DFT results

second intermediate in the aqueous cleavage of the Si-Si bond of SiH(OH)-SiH2 in the ring SiH(OH)(SiH2)4 (a cluster model of amorphous silicon) by HF, 3 further explicit waters, etchant at 1 mol/L, associative path; at this point: with the bond broken and a new group on the center by B3LYP-D4/C-PCM → length of the Si–Si bond to the leaving group 4.317 Å, length of the new Si-F bond 1.647 Å, angle θ between the newly formed bond and the bond to the leaving group (LG) 112 deg
the second transition state in the aqueous cleavage of the Si-Si bond of SiH(SiH3)2-SiH3 (a cluster model of silicon) by HF2⁻, 3 further explicit waters, etchant at 1 mol/L, associative path; at this point: Si-Si breaks and H transfer by B3LYP-D4/C-PCM → length of the Si–Si bond to the leaving group 3.415 Å, magnitude of the imaginary frequency ν‡ 169 cm^-1
the third transition state in the aqueous cleavage of the Si-Si bond of SiH(OH)-SiH2 in the ring SiH(OH)(SiH2)3 (a cluster model of amorphous silicon) by HF2⁻, 3 further explicit waters, etchant at 1 mol/L, associative path; at this point: 2 H transfers by B3LYP-D4/C-PCM → length of the Si–Si bond to the leaving group 4.234 Å, magnitude of the imaginary frequency ν‡ 922 cm^-1
intermediate in the aqueous cleavage of the Si-Si bond of Si(OH)F2-SiH3 (a cluster model of silicon) by water, 3 further explicit waters, in pure water, associative path; at this point: adduct by B3LYP-D4/C-PCM → length of the Si–Si bond to the leaving group 2.348 Å
first intermediate in the aqueous cleavage of the Si-Si bond of SiH2(OH)-Si(SiH3)2GeH3 (a cluster model of SiGe) by OH⁻, 3 further explicit waters, etchant at 1 mol/L, associative path; at this point: adduct by B3LYP-D4/C-PCM → length of the Si–Si bond to the leaving group 2.553 Å
the first transition state in the aqueous cleavage of the Si-Si bond of SiH(SiH3)(OH)-SiH3 (a cluster model of silicon) by water (helped by H3PO4), 3 further explicit waters, etchant at 1 mol/L, associative path; at this point: Si-O forms and H transfer by B3LYP-D4/C-PCM → length of the Si–Si bond to the leaving group 2.358 Å, magnitude of the imaginary frequency ν‡ 126 cm^-1, Si···O distance for the bond being formed 1.991 Å, attack angle relative to the bond to the leaving group 89 deg
second transition state in the aqueous oxidation of the Si-Si bond of Si(OH)3-SiH3 (a cluster model of silicon) by peracetic acid with HF, 3 further explicit waters, etchant at 1 mol/L, its parts already together, multistep oxidation; at this point: Si-O forms, Si-Si breaks, O-O breaks and H transfer by B3LYP-D4/C-PCM → length of the Si–Si bond to the leaving group 2.423 Å, magnitude of the imaginary frequency ν‡ 342 cm^-1
the second transition state in the aqueous cleavage of the Si-Si bond of Si(OH)2F-SiH3 (a cluster model of silicon) by F⁻, 3 further explicit waters, etchant at 1 mol/L, associative path; at this point: Si-Si breaks by B3LYP-D4/C-PCM → length of the Si–Si bond to the leaving group 3.218 Å, magnitude of the imaginary frequency ν‡ 169 cm^-1
second transition state in the aqueous oxidation of the Si-Si bond of Si(SiH3)2(OH)-SiH3 (a cluster model of silicon) by H2O2, 3 further explicit waters, etchant at 1 mol/L, multistep oxidation; at this point: Si-O forms, Si-Si breaks, O-O breaks and 3 H transfers by B3LYP-D4/C-PCM → length of the Si–Si bond to the leaving group 2.488 Å, magnitude of the imaginary frequency ν‡ 251 cm^-1
intermediate in the aqueous oxidation of the Si-Si bond of Si(OH)2F-SiH3 (a cluster model of silicon) by HO2⁻, 3 further explicit waters, etchant at 1 mol/L, multistep oxidation; at this point: adduct by B3LYP-D4/C-PCM → length of the Si–Si bond to the leaving group 2.364 Å
gas-phase oxidative addition MoCp2 + Si2H6 → Mo(SiH3)2Cp2 by ωB97X-D3(BJ) → r(Si···Si) in the product, broken bond 3.12 Å, Mayer index of the scissile Si–Si bond after cleavage, in the product 0.05, d(Mo–Si) of the new bond in the product 2.49 Å, charge on the molybdenum centre in the product by Hirshfeld partitioning 0.30 e
second transition state in the aqueous oxidation of the Si-Si bond of SiH(OH)-SiH2 in the ring SiH(OH)(SiH2)3 (a cluster model of amorphous silicon) by HO2⁻, 3 further explicit waters, etchant at 1 mol/L, multistep oxidation; at this point: Si-O forms, Si-Si breaks, O-O breaks and H transfer by B3LYP-D4/C-PCM → length of the Si–Si bond to the leaving group 2.546 Å, magnitude of the imaginary frequency ν‡ 301 cm^-1
the first transition state in the aqueous cleavage of the Si-Si bond of Si(SiH3)(OH)2-SiH3 (a cluster model of silicon) by NH2O⁻, 3 further explicit waters, etchant at 1 mol/L, associative path; at this point: Si-O forms by B3LYP-D4/C-PCM → length of the Si–Si bond to the leaving group 2.350 Å, magnitude of the imaginary frequency ν‡ 67 cm^-1, Si···O distance for the bond being formed 2.444 Å, attack angle relative to the bond to the leaving group 81 deg
second transition state in the aqueous cleavage of the Si-Si bond of SiH(NH2)2-SiH3 (a cluster model of silicon-rich nitride) by HF2⁻, 3 further explicit waters, etchant at 1 mol/L, associative path; at this point: Si-F forms by B3LYP-D4/C-PCM → length of the Si–Si bond to the leaving group 2.359 Å, magnitude of the imaginary frequency ν‡ 133 cm^-1, Si···F distance for the bond being formed 2.292 Å, attack angle relative to the bond to the leaving group 74 deg
second transition state in the aqueous oxidation of the Si-Si bond of Si(SiH3)(CH3)(OH)-SiH3 (a cluster model of silicon with carbon) by H2O2, 3 further explicit waters, etchant at 1 mol/L, multistep oxidation; at this point: Si-O forms, Si-Si breaks, O-O breaks and 2 H transfers by B3LYP-D4/C-PCM → length of the Si–Si bond to the leaving group 2.448 Å, magnitude of the imaginary frequency ν‡ 403 cm^-1
gas-phase oxidative addition Mo(CH2CHCH2)Cp(CO) + Si2H6 → Mo(CH2CHCH2)(SiH3)2Cp(CO) by ωB97X-D3(BJ) → r(Si···Si) in the product, broken bond 4.60 Å, Mayer index of the scissile Si–Si bond after cleavage, in the product 0.00, d(Mo–Si) of the new bond in the product 2.52 Å, product Mayer bond order for the newly created Mo–Si bond 0.81, charge on the molybdenum centre in the product by Hirshfeld partitioning 0.32 e
intermediate in the aqueous cleavage of the Si-Si bond of Si(OH)3-SiH3 (a cluster model of silicon) by HF2⁻, 3 further explicit waters, etchant at 1 mol/L, associative path; at this point: adduct by B3LYP-D4/C-PCM → length of the Si–Si bond to the leaving group 2.353 Å, length of the new Si-F bond 1.782 Å, angle θ between the newly formed bond and the bond to the leaving group (LG) 86 deg
first intermediate in the aqueous cleavage of the Si-Si bond of Si(SiH3)2(OH)-SiH3 (a cluster model of silicon) by OH⁻, 1 further explicit water, etchant at 1 mol/L, associative path; at this point: adduct by B3LYP-D4/C-PCM → length of the Si–Si bond to the leaving group 2.360 Å
second transition state in the aqueous cleavage of the Si-Si bond of Si(OH)3-SiH3 (a cluster model of silicon) by water (helped by ethylenediamine), 3 further explicit waters, etchant at 1 mol/L, associative path; at this point: Si-Si breaks by B3LYP-D4/C-PCM → length of the Si–Si bond to the leaving group 2.936 Å, magnitude of the imaginary frequency ν‡ 181 cm^-1
intermediate in the aqueous oxidation of the Si-Si bond of SiH2-SiH2 in the ring SiH2(SiH2)4 (a cluster model of amorphous silicon) by HO2⁻, 3 further explicit waters, etchant at 1 mol/L, multistep oxidation; at this point: adduct by B3LYP-D4/C-PCM → length of the Si–Si bond to the leaving group 2.350 Å, length of the new Si-O bond 1.961 Å, angle θ between the newly formed bond and the bond to the leaving group (LG) 94 deg
first transition state in the aqueous oxidation of the Si-Si bond of Si(SiH3)2(OH)-SiH3 (a cluster model of silicon) by ClO⁻, 3 further explicit waters, etchant at 1 mol/L, multistep oxidation; at this point: Si-O forms by B3LYP-D4/C-PCM → length of the Si–Si bond to the leaving group 2.348 Å, magnitude of the imaginary frequency ν‡ 56 cm^-1
the first transition state in the aqueous cleavage of the Si-Si bond of SiH2(SiH3)-SiH3 (a cluster model of silicon) by HF2⁻ with NH4⁺, 3 further explicit waters, etchant at 1 mol/L, its parts already together, associative path; at this point: Si-F forms and 2 H transfers by B3LYP-D4/C-PCM → length of the Si–Si bond to the leaving group 2.433 Å, magnitude of the imaginary frequency ν‡ 132 cm^-1, Si···F distance for the bond being formed 2.034 Å, attack angle relative to the bond to the leaving group 177 deg
first transition state in the aqueous cleavage of the Si-Si bond of SiH2(OH)-SiH2CH3 (a cluster model of carbon-doped silicon) by OH⁻, 3 further explicit waters, etchant at 1 mol/L, associative path; at this point: Si-O forms by B3LYP-D4/C-PCM → length of the Si–Si bond to the leaving group 2.343 Å, magnitude of the imaginary frequency ν‡ 62 cm^-1, Si···O distance for the bond being formed 2.586 Å, attack angle relative to the bond to the leaving group 76 deg
Si(OH)3-SiH2OH(aq), pre-attack state, target bond denoted by the dash by B3LYP-D4/C-PCM → length of the Si–Si bond to the leaving group 2.342 Å
first intermediate in the aqueous cleavage of the Si-Si bond of Si(OH)3-SiH3 (a cluster model of silicon) by F⁻, 3 further explicit waters, etchant at 1 mol/L, associative path; at this point: adduct by B3LYP-D4/C-PCM → length of the Si–Si bond to the leaving group 2.357 Å, length of the new Si-F bond 1.794 Å, angle θ between the newly formed bond and the bond to the leaving group (LG) 85 deg
gaseous Si(SiH3)F2, name: difluoro(silyl)silicon by ωB97X-D3(BJ) → Si–Si interatomic distance 2.358 Å, centre-to-ligand Si–F distance 1.606 Å, F-Si-F angle (at the central atom) 106 degrees, F-Si-Si angle (at the central atom) 109 degrees
first transition state in the aqueous cleavage of the Si-Si bond of SiF2-Si on an edge of a ten-atom cage cut from silicon and capped with H, as on a (100) face (a cluster model of silicon) by HF2⁻, 3 further explicit waters, etchant at 1 mol/L, associative path; at this point: Si-F forms by B3LYP-D4/C-PCM → length of the Si–Si bond to the leaving group 2.344 Å, magnitude of the imaginary frequency ν‡ 102 cm^-1, Si···F distance for the bond being formed 2.399 Å, attack angle relative to the bond to the leaving group 82 deg
first transition state in the aqueous cleavage of the Si-Si bond of SiH(NH2)2-SiH3 (a cluster model of silicon-rich nitride) by OH⁻, 3 further explicit waters, etchant at 1 mol/L, associative path; at this point: Si-O forms by B3LYP-D4/C-PCM → length of the Si–Si bond to the leaving group 2.337 Å, magnitude of the imaginary frequency ν‡ 43 cm^-1, Si···O distance for the bond being formed 2.744 Å, attack angle relative to the bond to the leaving group 72 deg
transition state in the aqueous oxidation of the Si-Si bond of Si(SiH3)3-SiH3 (a cluster model of silicon) by peracetic acid, 3 further explicit waters, etchant at 1 mol/L, one-step oxidation; at this point: 2 Si-O bonds form, Si-Si breaks, O-O breaks and 3 H transfers by B3LYP-D4/C-PCM → length of the Si–Si bond to the leaving group 2.442 Å, magnitude of the imaginary frequency ν‡ 485 cm^-1, Si···O distance for the bond being formed 2.625 Å, attack angle relative to the bond to the leaving group 43 deg
second transition state in the aqueous cleavage of the Si-Si bond of SiH2(OH)-Si(GeH3)3 (a cluster model of SiGe) by HF2⁻, 3 further explicit waters, etchant at 1 mol/L, associative path; at this point: Si-Si breaks by B3LYP-D4/C-PCM → length of the Si–Si bond to the leaving group 3.146 Å, magnitude of the imaginary frequency ν‡ 42 cm^-1
intermediate in the aqueous oxidation of the Si-Si bond of SiH2(OH)-SiH2BH3⁻ (a cluster model of boron-doped silicon) by H2O2, 3 further explicit waters, etchant at 1 mol/L, multistep oxidation; at this point: adduct by B3LYP-D4/C-PCM → length of the Si–Si bond to the leaving group 2.367 Å
second transition state in the aqueous cleavage of the Si-Si bond of SiH-Si under the dimer of a nine-atom cage cut from Si(100) and capped with H (a cluster model of silicon) by water, 3 further explicit waters, in pure water, direct path with no adduct; at this point: 2 H transfers by B3LYP-D4/C-PCM → length of the Si–Si bond to the leaving group 3.910 Å, magnitude of the imaginary frequency ν‡ 1015 cm^-1